Crystal; Space group; System; Method; Remark; Result
fcc-Cu(111)/rs-TaN(111)/fcc-Cu(111) with an Ta-terminated, 3-atomic-layer TaN film; -; layers given from bottom to top, coincidence supercell of 13:9:13 surface cells, strain ≤ 1.5%, close-packed directions rotated by 14° then 14° from one crystal to the next, leads in twin orientation; r²SCAN + Landauer transport; "this method missed its lab check on sharp joins of pure metals; an idealized interface"; "resistance-area product 0.995 fΩ m²; R̄ 52.6 %; Landauer conductance per unit area 0.5280 ×10¹⁵ S/m²"
gallium(III) nitride; -; Si_N defect, charge state 0, total spin 1/2, approximate point group C1; DFT-HSE06; -; "net unpaired spin on all gallium atoms combined 0.24 electrons; net unpaired spin on all nitrogen atoms combined 0.35 electrons; net unpaired spin on all silicon atoms combined 0.41 electrons"
free-standing (100) slab of nonpolar orthorhombic (Pbcn) Hf0.5Zr0.5O2 with 5 cation layers; -; indices in the a, b, c = 4.9, 5.7, 5.2 Å setting, Hf/Zr alternating plane by plane, adsorbate-free; one-shot HSE06 on r²SCAN+rVV10 orbitals and geometries; "not checked against measurements; the k-mesh can miss a band edge"; "ionisation energy (mean of both faces) 8.34 eV; mean electron affinity of the two faces 2.71 eV; calculated energy band gap (counting any surface states) 5.63 eV"
hexagonal lanthanum(III) oxide; P-3m1; Co_La defect, ground-state configuration in each charge state; DFT-HSE06; not checked against measurements; relaxation volume ΔV_rel of the 0 charge state -2.2 Å^3
beta-molybdenum disilicide; P6222; Ti_i defect; DFT-HSE06; "a lower state may be missing; a further charge may be stable; a charge may not be stable; this method missed its lab check"; "maximum stable charge state 2 e; lowest stable defect charge state 0.00 e"
the gas-phase dissociative ionization e⁻ + NHtBu → NtBu + H⁺ + 2 e⁻; -; parent molecule: tert-butylaminyl radical; ωB97M-V//ωB97X-D3(BJ); not checked against measurements; 0 K thermochemical limit for the reaction 17.09 eV
m-Hf0.5Zr0.5O2 (space group P21/c) with substitutional Ta at 6.25% of cation sites and N at 3.12% of anion sites; -; no applied stress, one SQS realization with cell contents Hf15Zr15Ta2O62N2; r²SCAN+rVV10; -; "average low-frequency dielectric constant at constant strain 19.0; smallest principal component of the clamped static dielectric tensor 15.5; intermediate principal static κ at fixed strain 20.0; highest principal static relative permittivity at constant strain 21.3"
amorphous InGaZnO_x (In/Ga/Zn molar ratio 1/3/2); -; Zn atom (bonded to 4 O at 1.88 to 2.27 Å), quenched, defect-free, sample ID 2; LAK on r²SCAN geometries; "such values missed their lab check; a learned potential made the glass"; C_Q(⁶⁷Zn) 50.6 MHz
dissociation of adsorbed COOH into adsorbed CO2 and an adsorbed H atom on Ni-terminated δ-Ni2Si(100) (axes b < a < c); -; -; optB88-vdW//rev-vdW-DF2; not checked against measurements; surface reaction energy ΔE, each adsorbate in its own cell 0.11 eV
H interstitial defect in a low-density amorphous InGaZnO4 network (5.53 g cm⁻³); -; average, 3 sites, each with 1 Ga + 1 Zn around it; DFT-HSE06; "a learned potential made the glass; not checked against measurements; in r2SCAN it would probably ionise first at some sites"; lowest saddle-point energy relative to the initial site for one H hop between metals, q = -1 1.06 eV
hafnium orthosilicate; I41/amd; Vac_Hf defect, charge +2, spin 1, about C2 symmetry, nucleus: O with 1 Si at 1.63 Å and 2 Hf at 2.12 to 2.33 Å, 2.65 Å from the atom with the most spin, mean of 2 alike; r²SCAN on HSE06 geometries; "the state is in doubt; in a test radical the isotropic part was over 25% off the all-electron value"; "Fermi contact hyperfine coupling a_iso of ¹⁷O -5.73 MHz; ¹⁷O axial hyperfine parameter b with A∥ = a + 2b -5.11 MHz"
substitutional C atom in the top layer of W(100); -; relaxed C position: off-site; BEEF-vdW on rescaled rev-vdW-DF2 geometries; "the same calculation in rev-vdW-DF2 missed its lab check on pure metals; metastable, as the impurity lies lower away from the site"; "ΔE for host + CH4(g) → host with C in place of one W + 2 H2(g) + W(s) 0.93 eV; ΔE_seg (this site minus the equivalent site at 4.6 Å depth) -3.40 eV"
wurtzite Al0.67Sc0.33N doped with Ca on 6.25% of cation sites and charge-compensated by vacancies on 2.08% of the N sites; -; no applied stress, one SQS realization with cell contents Al29Sc16Ca3N47; DFT-PBEsol; not checked against measurements; "a-axis lattice constant 3.323 Å; lattice constant c 4.945 Å"
Zr-substituted perovskite SrTiO3 (1 Zr on Ti sites per 4 formula units); -; (001)-oriented film under -2% biaxial strain, space group P4; r²SCAN+rVV10; "not checked against measurements; for one orientation of the dopants"; "average Sr bond length 2.712 Å; minimum bond length around Sr 2.545 Å; ECN of Sr 10.5; maximum displacement d_max of Sr from its ideal site 0.13 Å; average Zr bond length 2.063 Å; minimum bond length around Zr 2.051 Å"
3-cation-layer α-Ga2O3(11-20) slab (corundum, R-3c) in vacuum; -; clean slab, indexed to a 5.0 × 5.0 × 13.4 Å bulk cell; HSE06 on r²SCAN+rVV10 geometries; "not checked against measurements; it may have no barrier to the lower form; only metastable; the k-mesh can miss a band edge"; "ionisation energy (mean of both faces) 8.16 eV; mean electron affinity of the two faces 4.92 eV; calculated energy band gap (counting any surface states) 3.25 eV"
gaseous InMe(OMe); -; name: methoxo(methyl)indium; r²SCAN-D4//ωB97X-D3(BJ); not checked against measurements; "ionization energy without geometry relaxation 7.51 eV; IE_ad 6.67 eV; VEA 1.23 eV; adiabatic electron affinity (AEA) 1.62 eV; vertical detachment energy of the anion 1.90 eV"
gas-phase reaction Ta(OH)5 → Ta(OH)4 + OH; -; -; r²SCAN-D4//PBE0-D3(BJ); not checked against measurements; bond dissociation enthalpy (BDE) at 298 K 466.2 kJ/mol
Ge(110), with one H on each top Ge atom; -; etch step (*Ge)(*GeH)2GeF + HF(g) + H2O(g) → (*Ge)(*GeH)GeF2 + *GeH2 + H2O(g) (HF breaking the Ge-Ge chain bond, with H2O as the proton's relay), 1.36 nm² cell; rev-vdW-DF2//r²SCAN+rVV10; not checked against measurements; "co-adsorption energy of the two reactant molecules (negative if bound) -0.91 eV; net energy change from isolated reactants to isolated products 0.53 eV; relative energy of the adsorbed product state (separated reactants = 0) 0.24 eV; energy required to desorb the volatile reaction product 0.29 eV"
α-cristobalite SiO2(101) with single silanols (one OH per surface Si) at 4.9 per nm²; -; "reaction O-GaEt2* + H2O + H2O → O-GaEt(OH)* + C2H6 + H2O (co-reactant's ligand exchange; following O-H* + GaEt3 → O-GaEt2* + C2H6; the grafted Ga is bonded to one O and one OH of the surface), A = 1.63 nm² per surface cell"; ωB97M-V//r²SCAN+rVV10 with a CCSD(T) cluster correction; not checked against measurements; "co-adsorption energy of both molecules before reaction, negative if bound -1.40 eV; E(separated products) − E(separated reactants) -0.61 eV; energy change from separated reactants to products still adsorbed on the surface -1.02 eV; energy required to desorb both gaseous products 0.41 eV"
dissociative ionization of gaseous ZnCl(NSi2H6) to ZnCl⁺ + NSi2H6 + 2e⁻ by electron impact; -; -; B2GP-PLYP-D3(BJ)//ωB97X-D3(BJ); not checked against measurements; 0 K thermochemical limit for the reaction 12.88 eV
substitutional O on the S site in freestanding GaS monolayer; -; -; dielectric-dependent range-separated hybrid r²SCAN; -; "equilibrium charge state at midgap 0.00 e; highest stable charge state 0.00 e; lowest thermodynamically stable charge state -1 e"
tetragonal (P42/nmc) ZrO2 with Mg on 3.12% of the cation sites and compensating vacancies on 1.56% of the O sites; -; clamped to the polar phase's (111) plane at +3% biaxial strain, in its own lowest orientation, one quasi-random Zr31MgO63 cell; HSE06 on r²SCAN+rVV10 geometries; "not checked against measurements; the polar phase is strongly distorted; the tetragonal cell is distorted, and is tetragonal only on average"; "highest occupied level relative to that of the polar Pca2_1 film, aligned at the anions -0.01 eV; E_CBM − E_CBM(polar Pca21 film), aligned at the anions 0.14 eV"
ZrO2; Pca21; Mo on Zr's site; DFT-HSE06; "less sure for a partly filled d or f shell; the host's gap may be too narrow"; "E(+2/+1) - E_VBM 2.35 eV; E_CBM - E(+2/+1) 3.18 eV; E(+1/0) - E_VBM 2.60 eV; E_CBM - E(+1/0) 2.93 eV; E(0/-1) - E_VBM 3.82 eV; E_CBM - E(0/-1) 1.71 eV"
one Ir atom on free-standing graphene with a divacancy whose 4 rim atoms are replaced by O; -; at its deepest site; r²SCAN+rVV10; a lower state that displaces an atom of the sheet isn't counted; "out-of-plane distance from the center plane of the sheet 0.36 Å; atoms-in-molecules (AIM) charge on Ir 0.69 e; minimum Ir–C separation 1.90 Å; minimum Ir–O separation 1.95 Å"